Ni on the Co site at the Σ11 (113)[1-10] symmetric tilt grain boundary in fluorite CoSi2, one solute atom per 0.94 nm² | RPBE (remark: not checked against measurements) | min E_seg vs. substitutional solute in bulk CoSi2 (E_seg < 0: segregation favored) 0.09 eV
As substituting for Si at the coincidence interface of Si-terminated CoSi2(111) with Ta-terminated WC-type TaN(0001), substituting for Si 1.2 Å from the interface plane, one solute atom per 0.86 nm², matched at 7:12 surface cells, rotated by 10.9°, TaN strained by -2.2% and -2.2% | DFT (r2SCAN) (remark: not checked against measurements; an idealized interface, with no sites tried inside the TaN) | solute binding energy relative to a substitutional site in bulk CoSi2, negative if bound -0.21 eV